{"formula": "gallium nitride GaN", "case": "rhenium atom occupying a gallium lattice site (ReGa), charge +2, 2 unpaired electrons, no free-carrier scattering, 1e20 defects/cm³", "xc": "HSE06 (partly with r2SCAN force constants) + T-matrix and Boltzmann transport", "remark": "the same calculation in r2SCAN missed its lab check on dopants that give free carriers; the defect's scattering is probably a little low; leaves out scattering by the defect's spin or reorientation; from a small supercell, whose images affect the defect strongly", "phonon thermal conductivity normal to the c-axis at 300 K [W m⁻¹ K⁻¹]": 93.4, "κL ∥ c at 300 K [W m⁻¹ K⁻¹]": 86.0}
{"formula": "gas-phase dissociative electron attachment e⁻ + VO(OEt)3 → V(OEt)3 + O⁻", "xc": "r2SCAN-D4//ωB97X-D3(BJ)", "remark": "not checked against measurements", "thermodynamic energy threshold E_thr at 0 K [eV]": 5.34}
{"formula": "dissociation of adsorbed SiCl2I2 into adsorbed SiCl2I and I on the Co/Si-terminated CoSi2(110) surface", "xc": "rev-vdW-DF2", "remark": "this method missed its lab check", "activation energy from the adsorbed reactant [eV]": 0.25, "saddle-point energy with respect to the gaseous reactant [eV]": -0.75}
{"formula": "F diffusion along the Σ11 (113)[1-10] symmetric tilt grain boundary in bcc Mo", "xc": "r²SCAN", "remark": "this method missed its lab check", "diffusion activation energy along [1-10], including any defect formation [eV]": 0.35, "diffusion activation energy along [33-2], including any defect formation [eV]": 2.65, "minimum activation energy over directions, referenced to bulk diffusion [eV]": -0.22, "ΔQ + E_seg for the direction of lowest activation energy, with ΔQ = Qgb − Q_bulk [eV]": -2.96}
{"formula": "MoO2Cl2 adsorbed on the Si-terminated Mo3Si(110) surface pre-covered by 5.9 I nm⁻²", "case": "1.35 nm² cell", "xc": "RPBE//rev-vdW-DF2", "remark": "the same calculation in rev-vdW-DF2 missed its lab check on clean surfaces; it may split as it lands; it binds differently on the clean surface", "change in adsorption energy relative to the clean surface (positive = weaker binding) [eV]": 2.47}
{"formula": "La2Si2O7 in non-crystalline form", "case": "reaction Si-O + HBr → Si-Br + H-O of one molecule with one Si-O bond, lowest found in a search over such bonds", "xc": "PBE0-D3(BJ) on r2SCAN+rVV10 geometries", "remark": "barely checked against measurements; a learned potential made the glass; probably about 0.2 eV too low, to judge by coupled cluster on molecules; the search is unsure in glasses with a metal; the molecule may have easier ways to react", "ΔE‡ (relative to the separated gas molecule and glass) [eV]": 1.15}
{"formula": "cubic diamond (C)", "case": "aluminum–magnesium complex (AlC–MgC), charge 0, spin 1/2, about Cs symmetry, nucleus: Al with 6 C at 1.88 to 2.26 Å and 1 Mg at 2.16 Å, part of the defect, 1.93 Å from the atom with the most spin", "xc": "HSE", "²⁷Al nuclear quadrupole coupling constant (NQCC) [MHz]": -8.30, "nuclear quadrupole coupling asymmetry η": 0.44, "Voronoi atomic spin population ρ [electrons]": 0.036, "PAW-sphere s spin population of the atom [electrons]": -0.007, "Np↑ − Np↓ in the atom's PAW sphere [electrons]": 0.012, "d-orbital spin population in the atom's PAW sphere [electrons]": 0.036}
{"formula": "V_O + 2H defect close to the interface of SiO2 on the polar faces of GaN", "case": "0.7 Å into the amorphous SiO2 from interface 1, the Ga face, (0001), of GaN against SiO2", "xc": "HISS", "remark": "one site in one model; one charge is only metastable; the passivant doesn't stay bonded at the defect; the same calculation in HSE06 missed its lab check", "(+3/+2) charge transition level above the VBM of GaN [eV]": -0.54}
{"formula": "α-cristobalite SiO2(101) surface with 4.9 single silanol groups per nm²", "case": "band of the O-H stretch of weakly hydrogen-bonded OH bonded to Si (the higher in wavenumber of 2 such; one mode per cell) at the reacting site before the step O-HfI3* + H2S → O-HfI2(SH)* + HI (earlier: HfI4 binds at O-H and loses I as HI), 1.6 nm² cell", "xc": "rev-vdW-DF2", "remark": "not checked against measurements", "IR intensity per cell with the field normal to the surface [km/mol]": 1.7}
{"formula": "insertion reaction RhH(CO)4 + GeH2 → Rh(GeH3)(CO)4 in the gas phase", "xc": "CCSD(T)//ωB97X-D3(BJ)", "remark": "the same calculation in ωB97M-V missed its lab check on transition metals' reaction enthalpies", "ΔH of reaction at 298 K [kJ mol⁻¹]": -218.9}
{"formula": "pristine β-Si3N4(0001)", "case": "Si atom (in H6NSi3; bonded to 2 H and N, and to N of the surface; Si-N 1.76 Å, Si-surface N 1.78 Å; one of 2 alike) of reacted trisilylamine (split into H6NSi3 (on N and Si) and 3 × H (on Si)), coverage 0.67 per nm²", "xc": "r2SCAN on r2SCAN+rVV10 geometries", "remark": "the surface is metastable, as it has a lower form; other products may be lower", "Si Bader charge (ground state) [e]": 2.84, "Bader charge on Si in the core-hole state, including the charge of the hole [e]": 2.37, "extra electrons in the adsorbate's Bader volumes with the core hole relative to the ground state (overestimate of charge transfer)": 0.44, "full span of initial-state Si 2p3/2 XPS shifts within the set of like atoms (highest − lowest) [eV]": 0.07}
{"formula": "monoclinic HfO2", "sg": "P2_1/c", "case": "palladium atom occupying a hafnium lattice site (PdHf), charge +1, spin 1/2, about C1 symmetry, nucleus: Hf with 7 O at 2.04 to 2.26 Å, 4.73 Å from the atom with the most spin", "xc": "r2SCAN on HSE06 geometries", "remark": "hardly checked against measurements for such a metal; the isotropic part lacks core polarization", "¹⁷⁷Hf Fermi contact hyperfine interaction [MHz]": -0.27, "¹⁷⁷Hf anisotropic hyperfine parameter b (A∥ = a + 2b) [MHz]": 0.64}